Crystal & Space group & Functional & Electronic DOS at the Fermi energy [per eV per atom] \\
\hline
monoclinic MnRh2IrS8 & P2/m, No. 10 & r²SCAN & 0.51 \\
FeGa & R-3m & r²SCAN & 0.48 \\
MgCo2IrC & P4/mmm & r²SCAN & 0.28 \\
tetragonal LaRhAsN & P4/nmm, No. 129 & r²SCAN & 0.37 \\